Computed values

Task: estimate the r2SCAN on HSE06 geometries result for a silicon–calcium defect pair (Si_Al–Ca_Al) in sapphire (aluminum(III) oxide) (charge +2, spin 1, about C1 symmetry, nucleus: Al with 6 O at 1.80 to 2.15 Å, 5.86 Å from the atom with the most spin) (remark: the isotropic part lacks core polarization).
Answer: isotropic ²⁷Al hyperfine coupling a -9.39 MHz and axial ²⁷Al hyperfine coupling b (A∥ = a + 2b) 0.17 MHz

Q: What does HSE06 hybrid DFT give for antimony incorporated on the nitrogen sublattice (Sb_N) in wurtzite aluminium nitride (space group P63mc, no. 186) (charge +3, spin 3/2, about C3v symmetry, nucleus: Al with 3 N at 1.82 to 1.83 Å and 1 Sb at 2.55 Å, 2.55 Å from the atom with the most spin, mean of 3 alike) (remark: the ground state is unsure; the isotropic part lacks core polarization)?
A: The isotropic ²⁷Al hyperfine coupling a is -6.13 MHz and the axial ²⁷Al hyperfine coupling b (A∥ = a + 2b) is 4.16 MHz.